Calculated properties

| Crystal | Case | Theory | Remark | E_elec(PC) rel. to isolated reactants [kJ/mol] |
|---|---|---|---|---|
| Si–Ge bond cleavage in Si(GeH3)(OH)2-GeH3 (a cluster model of SiGe) by F⁻ in aqueous solution | no further explicit waters, etchant at 1 mol/L, associative path | ωB97M-V/SMD//B3LYP-D4 | this method missed its lab check; with so few waters the separated reactants lie too high, so the etchant seems too reactive | -145.7 |
| Si(NH2)2(OH)-NHSiH3 + H3O⁺ acid hydrolysis reaction in water (Si–N cleavage, silicon nitride cluster model) | 6 further explicit waters, etchant at 1 mol/L, associative path | ωB97M-V/SMD//B3LYP-D4 | this method missed its lab check | -185.9 |
| Ge–Ge bond cleavage in Ge(GeH3)3-GeH3 (Ge cluster model) by H2O, assisted by H3PO4, in aqueous solution | 3 further explicit waters, etchant at 1 mol/L, direct path with no adduct | ωB97M-V/SMD//B3LYP-D4 | this method missed its lab check; a structure keeps a stray imaginary mode | 14.6 |
| the aqueous cleavage of the Si-Ge bond of SiH2(GeH3)-GeH3 (a cluster model of SiGe) by OH⁻ | 6 further explicit waters, etchant at 1 mol/L, associative path | ωB97M-V/SMD//B3LYP-D4 | this method missed its lab check | -107.5 |
| aqueous Si-Si bond oxidation by H2O2 with added NH3 in the SiF3-SiH3 cluster used to model silicon | 3 further explicit waters, etchant at 1 mol/L, its parts already together, multistep oxidation | ωB97M-V/SMD//B3LYP-D4 | this method missed its lab check | -655.9 |
| acid hydrolysis of the Si–O bond in the SiO2 cluster model Si(OH)3-OSiH3 by aqueous H3O⁺ | 4 further explicit waters, etchant at 1 mol/L, associative path | ωB97M-V/SMD//B3LYP-D4 | this method missed its lab check; probably too high, as the hydronium must stay beside the bond | -25.9 |
| aqueous reaction Hf(OSiH3)2(OH)-OSiH3 + H3PO4 (Hf–O cleavage, Hf silicate cluster model) | 3 further explicit waters, etchant at 1 mol/L, a path on which the metal first binds the new group | ωB97M-V/SMD//B3LYP-D4 | this method missed its lab check; includes the metal's uptake of water; the metal may hold too few waters; forms with a further bridge, which can be much lower, were left out | -141.3 |
| H2PO4⁻-induced Si–O bond scission in Si(CH3)2(OH)–OSiH3 (low-k OSG cluster model) in aqueous solution | 3 further explicit waters, etchant at 1 mol/L, associative path | ωB97M-V/SMD//B3LYP-D4 | this method missed its lab check | -37.8 |
| the aqueous oxidation of the Ge-Si bond of GeH(SiH3)(OH)-SiH3 (a cluster model of SiGe) by H2O2 with F⁻ | 3 further explicit waters, etchant at 1 mol/L, its parts already together, multistep oxidation | ωB97M-V/SMD//B3LYP-D4 | this method missed its lab check | -491.0 |
| NH3-assisted hydrolysis of the Ta–O bond in the Ta2O5 cluster model TaO(OH)2-OTaO(OH)2 in aqueous solution | 3 further explicit waters, etchant at 1 mol/L, hydrolysis | ωB97M-V/SMD//B3LYP-D4 | this method missed its lab check; includes the metal's uptake of water; the metal may hold too few waters; forms with a further bridge, which can be much lower, were left out | -143.0 |
| reaction of HF with Si(GeH3)(OH)2–GeH3 (model compound for SiGe) that cleaves the Si–Ge linkage in aqueous solution | 2 further explicit waters, etchant at 1 mol/L, associative path | ωB97M-V/SMD//B3LYP-D4 | this method missed its lab check | -149.5 |